At the DFT (r2SCAN) level, Cd on the In site (site 3 of 3) in Ca2In8Ga in Cmmm, #65 (1 in 24) shows an electronic DOS in a window of about ±0.4 eV centered on the Fermi energy of 0.434 states/eV per atom.
According to hybrid DFT (HSE06), Ga on the Al site (site 2 of 3) in InAl3N2P2 in P3m1, #156 (1 in 12) has an electronic DOS in a window of about ±0.4 eV centered on the Fermi energy of 0.062 states/eV per atom.
At the DFT (r2SCAN) level, a neutral vacant Sc site (8-fold site) in Sc5Si3 in P6_3/mcm, #193 (32-atom cell) shows an electronic DOS in a window of about ±0.4 eV centered on the Fermi energy of 0.556 states/eV per atom.
According to hybrid DFT (HSE06), a neutral Al-on-Cu antisite defect in Pt3AgCu2Al2 in Pmmm, #47 (32-atom cell) has an electronic DOS in a window of about ±0.4 eV centered on the Fermi energy of 0.205 states/eV per atom.
At the DFT (PBEsol) level, a neutral B interstitial defect in U3Si2C2 in I4/mmm, #139 (35-atom cell) shows an electronic DOS in a window of about ±0.4 eV centered on the Fermi energy of 1.680 states/eV per atom, a DOS spin polarization near E_F of 25.91 %, a net magnetic moment of the simulation cell (spin only) of 11.41 Bohr magnetons and a maximum spin magnetic moment on a single atom of 1.235 Bohr magnetons.
At the r2SCAN+rVV10 level, a neutral vacant S site (next to 2 Co and 2 Cu) in Co3Cu3S8 in R-3m, #166 (28-atom cell) shows an electronic DOS in a window of about ±0.4 eV centered on the Fermi energy of 0.448 states/eV per atom.
At the DFT-LDA level, Ba2Au5Ag5 in Pmmm, #47 shows an electronic DOS in a window of about ±0.4 eV centered on the Fermi energy of 0.387 states/eV per atom.
According to HISS, Cu5Si in Cm, #8 has an electronic DOS in a window of about ±0.4 eV centered on the Fermi energy of 0.210 states/eV per atom.
At the DFT (r2SCAN) level, Zr3Ge2 in P4/mbm, #127 shows an electronic DOS in a window of about ±0.4 eV centered on the Fermi energy of 0.681 states/eV per atom.
At the HISS level, a neutral vacant Ba site in BaLaTe2 in R3m, #160 (28-atom cell) shows an electronic DOS in a window of about ±0.4 eV centered on the Fermi energy of 0.432 states/eV per atom.
According to DFT (PBEsol), a neutral vacant Mg site in BaMg2LaCo in P4/mmm, #123 (30-atom cell) has an electronic DOS in a window of about ±0.4 eV centered on the Fermi energy of 0.816 states/eV per atom.
At the hybrid DFT (HSE06) level, a neutral Zn-on-Ni antisite defect (11-fold site) in ZrNi5Zn7 in C2, #5 (26-atom cell) shows an electronic DOS in a window of about ±0.4 eV centered on the Fermi energy of 0.393 states/eV per atom.
At the HSEsol level, Y substituting for La in SrLaIr in P3m1 (1 in 9) shows an electronic DOS in a window of about ±0.4 eV centered on the Fermi energy of 0.395 states/eV per atom.
At the rev-vdW-DF2 level, TaNbMo2S8 in Pmm2 shows an electronic DOS in a window of about ±0.4 eV centered on the Fermi energy of 0.367 states/eV per atom.
According to optB88-vdW, W on the Ir site in NbIr in P4/mmm, #123 (1 in 16) has an electronic DOS in a window of about ±0.4 eV centered on the Fermi energy of 0.795 states/eV per atom.
At the DFT (r2SCAN) level, vanadium on the Ti site in TiMo2Si2C5 in R3m, #160 (1 in 4) shows an electronic DOS in a window of about ±0.4 eV centered on the Fermi energy of 0.361 states/eV per atom.